Simulation summary

1. Al2O3 (space group P21/c), (010) surface, 6.0 Å film: WC ionization energy 7.56 eV
2. AgBSe2, Al_B in a sheet, 1 in every 8 substituted: r²SCAN+D3(BJ) (remark: doubtful) ionization energy 5.73 eV